Calculated properties

one Cl2 molecule on free-standing monolayer h-BN with a ten-atom hole (two fused rings) whose 8 rim atoms each carry one H, the relaxed defect's two sides differ, and one is called the upper, at the transition state for passing through by HSE06-D3(BJ) on r2SCAN+rVV10 geometries (remark: the molecule can also react with the sheet) -> calculated E$_{LUMO}$ − E$_{HOMO}$ at Γ (94 sheet atoms per periodic cell) 2.86 eV